Simulation summary

Q: What does RPBE//r²SCAN+rVV10 give for the reaction N-H* + N-Si(SiCl3)Cl2* → (N)2Si(SiCl3)Cl* + HCl (later ligand exchange; following N-H* + Si2Cl6 → N-Si(SiCl3)Cl2* + HCl; the grafted Si is bonded to one NH of the surface; SiCl3 = trichlorosilyl) on β-Si3N4(0001) substrate with reactive-site densities of 6.0 NH2/nm² and 6.0 NH/nm² (1.50 nm² supercell) (remark: r2SCAN+rVV10 missed its lab check on barriers; may be largely strain; the saddle may be that of another motion)?
A: The activation energy E_a is 1.51 eV.

Q: What does ωB97M-V//r²SCAN+rVV10 give for the reaction O-H* + HfCl4 → O-HfCl3* + HCl (first ligand exchange) on hydroxyl-covered β-Ga2O3(010) surface bearing 5.8 terminal and 5.8 bridging OH groups nm⁻² (1.37 nm² supercell) (remark: r2SCAN+rVV10 missed its lab check on barriers; a higher saddle may lie on the way)?
A: The transition-state energy relative to the adsorbed state is 1.64 eV, the apparent barrier referenced to separated reactants is -1.03 eV, the reverse reaction barrier relative to the adsorbed product state is 0.03 eV and the overall energy barrier including desorption (largest rise from any state to a later one) is 1.77 eV.

Q: What does HSE06-D3(BJ)//r²SCAN+rVV10 give for the reaction PH3(g) + H* → PH2* + H2(g) (exchange with a surface group; the two bonds swap partners) at a surface Ge atom next to Si on hydrogen-covered silicon (001) 2×1 surface (2.36 nm² supercell) (remark: not checked against measurements)?
A: The transition-state energy relative to the adsorbed state is 2.21 eV, the apparent barrier referenced to separated reactants is 1.90 eV, the reverse reaction barrier relative to the adsorbed product state is 2.33 eV and the overall energy barrier including desorption (largest rise from any state to a later one) is 2.21 eV.

Q: What does RPBE//r²SCAN+rVV10 give for the reaction WF6 → WF5* + F* (dissociative adsorption) on Ru(0001) with a 0.25 ML p(2×2) O overlayer in hcp hollow sites (1.01 nm² supercell) (remark: r2SCAN+rVV10 missed its lab check on barriers; the saddle covers only part of the step)?
A: The ΔE‡ (from an intermediate) is 0.28 eV, the apparent barrier referenced to separated reactants is 0.37 eV, the energy barrier of the reverse step is 0.03 eV and the maximum uphill energy along the reaction pathway, from any state to any later one is 0.54 eV.

Task: estimate the RPBE//r²SCAN+rVV10 result for the reaction O-Si(nPr)Cl2* + H2O → O-SiCl2(OH)* + C3H8 (co-reactant's ligand exchange; following O-H* + Si(nPr)Cl3 → O-Si(nPr)Cl2* + HCl; the grafted Si is bonded to one O of the surface) on OH-terminated α-cristobalite SiO2(101), 4.9 single SiOH/nm² (1.63 nm² supercell) (remark: r2SCAN+rVV10 missed its lab check on barriers; a higher saddle may lie on the way).
Answer: transition-state energy relative to the adsorbed state 2.52 eV, apparent barrier referenced to separated reactants 2.08 eV and reverse reaction barrier relative to the adsorbed product state 3.19 eV

Q: What does r²SCAN+rVV10 give for the reaction GeH4(g) + Cl* → H* + GeH3Cl(g) (exchange with a surface group; the two bonds swap partners) at a surface Si atom on Cl-covered Si(001)-2×1, strained by −1.5% in its plane (2.29 nm² cell) (remark: not checked against measurements)?
A: The transition-state energy relative to the adsorbed state is 1.70 eV, the apparent barrier referenced to separated reactants is 1.57 eV and the reverse reaction barrier relative to the adsorbed product state is 1.21 eV.

Q: What does HSE06-D3(BJ)//r²SCAN+rVV10 give for the reaction O-H* + SiMe3(OEt) → O-SiMe3* + EtOH (first ligand exchange) on m-HfO2(-111) surface with mixed hydroxylation, 2.3 bridging and 2.3 terminal OH per nm² (1.31 nm² supercell) (remark: r2SCAN+rVV10 missed its lab check on barriers; a higher saddle may lie on the way; other bonds change too)?
A: The ΔE‡ (from an intermediate) is 0.81 eV, the apparent barrier referenced to separated reactants is -0.69 eV, the reverse activation energy from an intermediate is 0.79 eV and the overall energy barrier including desorption (largest rise from any state to a later one) is 1.01 eV.

Q: What does RPBE//r²SCAN+rVV10 give for the reaction SiH3Cl(g) → SiH3* + Cl* (dissociative adsorption) at the two atoms of one dimer (bare Ge and bare Ge) on otherwise hydrogen-terminated Ge(001) 2x1 surface (2.56 nm² supercell) (remark: r2SCAN+rVV10 missed its lab check on barriers)?
A: The transition-state energy relative to the adsorbed state is 0.51 eV, the apparent barrier referenced to separated reactants is 0.56 eV, the energy barrier of the reverse step is 1.43 eV and the maximum uphill energy along the reaction pathway, from any state to any later one is 0.56 eV.

Task: estimate the optB88-vdW//r²SCAN+rVV10 result for the reaction HfCl4 → HfCl3* + Cl* on bare TiC(100) (1.21 nm² cell) (remark: r2SCAN+rVV10 missed its lab check on barriers).
Answer: ΔE‡ (from the adsorbed state) 1.60 eV and transition-state energy referenced to the reactants at infinite separation -1.09 eV

Q: What does r²SCAN+rVV10 give for the reaction pyrrole → NC4H4* + H* (by N-H scission) on clean (110) surface of molybdenum (surface cell area 1.12 nm²) (remark: this method missed its lab check on barriers)?
A: The ΔE‡ (from the adsorbed state) is 0.92 eV and the transition-state energy referenced to the reactants at infinite separation is -1.58 eV.

Q: What does r²SCAN on r²SCAN+rVV10 geometries give for the reaction Ta-O + H2O → Ta-OH + H-O of one molecule with one Ta-O bond in Ta2O5 (amorphous) (site selected for a low-lying product state, Ta–O distance 1.92 Å, first shell of 6 O for the attacked Ta and 2 Ta for the leaving O, Ta–O–Ta = 143°) (remark: barely checked against measurements; a learned potential made the glass; other bonds change too; probably about 0.2 eV too low, to judge by coupled cluster on molecules; the search is unsure in glasses with a metal; includes the molecule's move from another atom, where it may react more easily; the attacked bond doesn't fully break)?
A: The barrier to reaction from the molecule's energetically most favourable state beside the bond is 1.23 eV.

Q: What does HSE06-D3(BJ)//r²SCAN+rVV10 give for the reaction O-H* + Si3H8 → O-SiH2(SiH3)* + SiH4 on non-crystalline Al2O3 with 7.2 surface OH groups per square nanometer (surface cell area 1.11 nm²) (remark: r2SCAN+rVV10 missed its lab check on barriers; a higher saddle may lie on the way; includes a surface proton's move; one patch of a glass that a learned potential made; other bonds change too; the slab has a lower form)?
A: The ΔE‡ (from the adsorbed state) is 1.02 eV.

Q: What does RPBE//r²SCAN+rVV10 give for the reaction AlMe3 → AlMe2* + Me* (dissociative adsorption) on bare TiN(100) (1.16 nm² cell) (remark: r2SCAN+rVV10 missed its lab check on barriers; its electronic state is in doubt)?
A: The transition-state energy relative to the adsorbed state is 1.46 eV, the apparent barrier referenced to separated reactants is 0.97 eV and the energy barrier of the reverse step is 0.01 eV.